Simulation summary

| Crystal | Symmetry | Theory | Density ρ [g cm⁻³] | Energy relative to competing phases [meV per atom] | Cohesive energy Ec [eV per atom] | Total DOS at the Fermi energy [per eV per atom] |
|---|---|---|---|---|---|---|
| NbMnNiBe3 | R3m | DFT (r2SCAN) | 6.03 | 30 | 4.57 | 0.49 |
| Eu4Ti3O10 | I4/mmm | DFT (PBE) | 7.02 | 10 | 6.34 | 0.70 |